First-principles data

PET-OMat-S (machine-learned potential) gives SnF2 (stannous fluoride) in Fm-3m an energy per atom referenced to the P41212 structure of 69.47 meV atom⁻¹.
DFT (LDA) predicts that CO2 (carbon dioxide) in P6_422 has an energy per atom referenced to the P41212 structure of 245.2 meV atom⁻¹.